Calculated properties

formula  system  theory  remark  result
substitutional Ca on the Ga site near the interface of Al2O3 on GaN(0001)  3.3 Å deep in GaN, interface 1, Ga-face (0001) GaN/Al2O3  r²SCAN  one site in one model; involves a charge at which the stack's own anions bond to each other; the same calculation in HSE06 missed its lab check  transition level above valence band of GaN (+1/-1) 0.17 eV
V_N near the HfO2/GaN(0001) interface  in GaN, 0.9 Å from interface 2 (GaN (000-1), N face, against HfO2), 3 Ga + 1 Hf neighbours  r²SCAN  one site in one model; one charge is only metastable; the defect moves or rebonds away from this site; includes a wider rearrangement of the stack; the same calculation in HSE06 missed its lab check  transition level above valence band of GaN (+3/+2) 2.44 eV; transition level above valence band of GaN (+2/+1) 2.40 eV
an N vacancy near the interface of Si3N4 on the polar faces of GaN  2.2 Å into the amorphous Si3N4 from interface 2, the N face, (000-1), of GaN against Si3N4, at a site bonded to 3 Si  r²SCAN  one site in one model; the glass itself may hold the carrier; a nearby site is lower; a lower state of another sort isn't counted; its rebonding leaves an atom further out short of a bond; not converged with the cell's size; the same calculation in HSE06 missed its lab check  transition level above valence band of GaN (+3/+1) 0.86 eV
single aluminum vacancy near the interface of fully strained Al0.5Ga0.5N on (0001)-oriented GaN  6.0 Å from interface 2 into the Al0.5Ga0.5N facing the N-polar (000-1) face of GaN, bonded to 4 N  HSE06  one site in one model; the defect moves or rebonds away from this site; not converged with the cell's size; this method missed its lab check  transition level above valence band of GaN (+3/0) 0.68 eV; transition level below conduction band of GaN (+3/0) 2.53 eV; transition level above valence band of Al0.5Ga0.5N (+3/0) 1.14 eV; transition level below conduction band of Al0.5Ga0.5N (+3/0) 3.00 eV
V_O–F pair near the SiO2/GaN heterointerface on the polar faces  a-SiO2/GaN(0001) Ga-face, interface 1, 1.2 Å into the a-SiO2  HSE06  one site in one model; includes a wider rearrangement of the stack; this method missed its lab check  transition level above valence band of GaN (+1/-1) 3.00 eV
near-interface V_Ga, fully strained (pseudomorphic) Al0.25Ga0.75N on GaN(0001)  4.2 Å into the GaN from interface 2 (N-face (000-1) GaN against Al0.25Ga0.75N), site bonded to 4 N  TASK  one site in one model; a metastable level in HSE06; the defect moves or rebonds away from this site; includes a wider rearrangement of the stack; the same calculation in HSE06 missed its lab check  transition level above valence band of GaN (+3/+2) 0.62 eV